Calculated properties

Within DFT-PBEsol, MgScZnPt in No. 99 is found to have a resistivity times mean free path, ρλ (in the basal plane) of 11.10 10⁻¹⁶ Ω m², a resistivity times mean free path, ρλ (along c) of 9.555 10⁻¹⁶ Ω m² and a Poisson's ratio (Hill average) of 0.312.

Within DFT-PBEsol, LuAu2GaS4 in No. 82 is found to have a calculated smallest direct gap of 0.786 eV.